Simulation summary

Cr4RuPd (F-43m) by r2SCAN => interband ε2 (3 eV) 26, interband ε2 (5 eV) 9.0
WHCl6 (P-1) by r2SCAN+U+rVV10 => calculated band gap 1.26 eV
MoO2Cl2 (Pmm2) by r2SCAN+rVV10 => hole density of states mass 5.6 m_e, effective density of valence states at 300 K 3.3e+20 per cm³, distance to the next valence band 0.18 eV
C16H6O8Zn2 (C2/c) by r2SCAN+rVV10 => distance to the next valence band 0.00 eV
Fe4RhAu (F-43m) by r2SCAN => site moments (Fe) 2.88 μB, site moments (Rh) 0.80 μB, site moments (Au) 0.11 μB
MnAu8Zn6 (R-3) by r2SCAN => largest spin moment within a sphere 4.27 μB
Ti3SIBr6 (P3m1) by r2SCAN+U+rVV10 => magnetic moment 0.27 μB per atom
C10H10N12NiO2 (P21/c) by r2SCAN+rVV10 => magnetic moment 0.06 μB per atom
La2Rh3Au (R-3m) by r2SCAN => bulk modulus 137 GPa
NpHIBr (R3m) by r2SCAN+rVV10 => formation energy -1.39 eV per atom
Sc4CTe2Se (P2/m) by r2SCAN => mean interband ε2 from 800 to 2500 nm 12
K2Na2Sm4Nb2O13 (C2/c) by r2SCAN => quadrupole coupling size (Na) 1.73 MHz, highest NQR line (Na) 0.866 MHz, field gradient Vzz (Nb) 9.00 ×10²¹ V/m², field gradient's asymmetry (Nb) 0.86, quadrupole coupling size (Nb) 69.7 MHz, highest NQR line (Nb) 10.9 MHz
Ba5Mg (P4/mmm) by r2SCAN => elastic constant (C11) 20.7 GPa, elastic constant (C12) 2.3 GPa, elastic constant (C13) 6.7 GPa, elastic constant (C33) 16.0 GPa, elastic constant (C44) 8.5 GPa, elastic constant (C66) 4.9 GPa
TmPd2Si2 (I4/mmm) by r2SCAN => interband ε2 (0.5 eV) 34, interband ε2 (0.75 eV) 34, interband ε2 (1 eV) 31, interband ε2 (1.25 eV) 22, interband ε2 (1.5 eV) 15, interband ε2 (2 eV) 12
PbZrO3 (Pbam) by r2SCAN => mean Bader basin volume (Pb) 20.9 Å³, mean Bader basin volume (Zr) 10.1 Å³, mean Bader basin volume (O) 13.6 Å³
MgZrNiPt (F-43m) by r2SCAN => mean Bader basin volume (Mg) 5.4 Å³, mean Bader basin volume (Zr) 13.3 Å³, mean Bader basin volume (Ni) 18.2 Å³, mean Bader basin volume (Pt) 28.0 Å³